First-principles data

ordered Mg$_{0.5}$Zn$_{0.5}$Au$_{3}$ (No. 123) was studied in r²SCAN, where its DOS at the Fermi level (SOC included) equals 0.31 per eV per atom.
RhCrTe$_{4}$ (No. 10) was studied in r2SCAN+rVV10, where its unscreened plasma frequency equals 3.26 eV, its RMS Fermi velocity equals 4.59 ×10⁵ m/s, its product of resistivity and mean free path equals 22.5 ×10⁻¹⁶ Ω m², its ħω_p,min equals 2.17 eV, its maximum Drude plasma frequency equals 4.15 eV and its ρλ along the most favorable axis equals 14.3 ×10⁻¹⁶ Ω m².
bismuth orthoborate (No. 14) was studied in r²SCAN, where its effective hole mass along a direction tilted 32° from the normal to the a–b plane equals 0.72 m_e, its m$_{h}$* (32° from a) equals 1.5 m_e and its m$_{h}$* along b equals 2.2 m_e.
Within r²SCAN, Ag2HgF8 (P4/mcc) is found to have a m$_{e}$* of 2.20 m_e.
Within r²SCAN, GaMn$_{3}$Nb$_{2}$ (No. 5) is found to have a calculated band-gap energy of 0.00 eV.
CuRhTa (No. 40) was studied in r²SCAN, where its imaginary part of the dielectric constant due to interband transitions at 0.5 eV equals 39, its imaginary part of the dielectric constant due to interband transitions at 0.75 eV equals 36, its imaginary part of the dielectric constant due to interband transitions at 1 eV equals 30, its imaginary part of the dielectric constant due to interband transitions at 1.25 eV equals 24, its imaginary part of the dielectric constant due to interband transitions at 1.5 eV equals 19 and its imaginary part of the dielectric constant due to interband transitions at 2 eV equals 20.
Zn$_{4}$NbSc$_{5}$ (No. 123) was studied in r²SCAN, where its nearest-neighbour Sc–Zn distance equals 2.87 Å and its nearest-neighbour Sc–Nb distance equals 3.06 Å.
SnHfMn$_{2}$O$_{6}$ (No. 146) was studied in r2SCAN+U, where its valence-band hole effective mass within the ab plane equals 8.8 m_e and its m$_{h}$* along c equals 3.9 m_e.
Within r²SCAN, Sn$_{2}$CuRh$_{2}$ (No. 51) is found to have a Rh 4d partial density of states at the Fermi level per eV per Rh atom of 0.60, a Cu 3d partial density of states at the Fermi level per eV per Cu atom of 0.089, a Sn 5s partial density of states at the Fermi level per eV per Sn atom of 0.044 and a Sn 5p partial density of states at the Fermi level per eV per Sn atom of 0.34.
CuRh$_{3}$Sr$_{2}$Sb$_{4}$ (No. 115) was studied in r²SCAN, where its unscreened plasma energy of the conduction electrons equals 4.39 eV, its unscreened plasma energy (minimum over polarisation directions) equals 3.27 eV, its ħω of the lowest plasmon equals 14.46 eV, its −ε$_{1}$/ε$_{2}$ at 633 nm equals 0.56, its total solar absorptance of an opaque surface equals 42 % and its fraction of daylight transmitted by a 10-nm-thick film equals 50 %.
EuSrCl$_{4}$ (No. 123) was studied in r2SCAN+rVV10, where its V$_{zz}$(Sr) equals -0.10 ×10²¹ V/m², its Sr quadrupolar asymmetry parameter η$_{Q}$ equals 0.00, its Sr quadrupolar coupling constant C$_{Q}$ (absolute value) equals 0.737 MHz, its highest pure quadrupole resonance frequency of strontium equals 0.123 MHz, its V$_{zz}$(Eu) equals 0.187 ×10²¹ V/m² and its Eu quadrupolar asymmetry parameter η$_{Q}$ equals 0.00.
Within r²SCAN, SnInBa (No. 44) is found to have an abs. cross section per particle volume (small sphere in water, 400–700 nm) of 14 μm²/μm³ and an abs. cross section per particle volume (small sphere in water, 700–1350 nm) of 4.3 μm²/μm³.
Within r2SCAN+rVV10, PuInCsSe$_{3}$ (No. 11) is found to have an In quadrupolar coupling constant C$_{Q}$ (absolute value) of 128 MHz and a highest pure quadrupole resonance frequency of indium of 21.3 MHz.
Within r²SCAN, ZnTi$_{4}$GeN$_{2}$ (No. 187) is found to have a calculated band-gap energy of 0.00 eV.
ReMg$_{2}$LiH$_{6}$ (No. 166) was studied in r2SCAN with spin–orbit coupling, where its valence-band spin splitting Δ$_{v}$ equals 0.00 meV, its spin-splitting parameter α of the valence band equals 0.00 eV Å, its conduction-band spin splitting Δ$_{c}$ equals 0.00 meV and its SOC-induced spin-splitting parameter α (conduction band) equals 0.00 eV Å.
Within r²SCAN, Co5Rh2 (C2/c) is found to have a Co 3d partial density of states at the Fermi level per eV per Co atom of 0.83 and a Rh 4d partial density of states at the Fermi level per eV per Rh atom of 0.45.
Within r²SCAN, Pt$_{6}$PdCaSr$_{2}$B$_{2}$ (No. 166) is found to have a reflectivity (450 nm) of 45 %, a reflectivity (550 nm) of 53 %, a reflectivity (633 nm) of 62 % and a reflectivity (650 nm) of 63 %.
Pt$_{2}$RuPa (No. 123) was studied in r²SCAN, where its ⟨V$_{Bader}$⟩(Pa) equals 16.8 Å3, its ⟨V$_{Bader}$⟩(Ru) equals 15.8 Å3 and its ⟨V$_{Bader}$⟩(Pt) equals 18.0 Å3.
Hf2CoIrBi2 (Pm) was studied in r²SCAN, where its calculated direct band gap equals 0.52 eV and its calculated band gap in the presence of spin-orbit coupling equals 0.46 eV.
Co$_{3}$Hf$_{2}$Si$_{4}$ (No. 64) was studied in r²SCAN, where its V$_{zz}$(Hf) equals -16.7 ×10²¹ V/m², its Hf quadrupolar asymmetry parameter η$_{Q}$ equals 0.93, its Hf quadrupolar coupling constant C$_{Q}$ (absolute value) equals 1362 MHz and its highest pure quadrupole resonance frequency of hafnium equals 265 MHz.
Within r2SCAN+rVV10, C$_{6}$H$_{5}$ClN$_{6}$ (No. 7) is found to have a formation energy per atom of -0.03 eV atom⁻¹.
Within r2SCAN+rVV10, ordered Hg$_{0.8}$Cd$_{0.2}$S (No. 156) is found to have a mean net atomic charge of Hg from Bader analysis of 0.60 e, a mean net atomic charge of Cd from Bader analysis of 0.94 e and a mean net atomic charge of S from Bader analysis of -0.66 e.
Ni$_{4}$Cu$_{3}$LaO$_{12}$ (No. 204) was studied in r2SCAN+U, where its formation energy per atom equals -1.21 eV atom⁻¹.
Within r2SCAN+rVV10, MgBaSb$_{2}$ (No. 139) is found to have a CIE 1976 lightness of 55, a CIELAB a* of -1, a CIE 1976 b* coordinate of -15 and a CIELAB chroma of 15.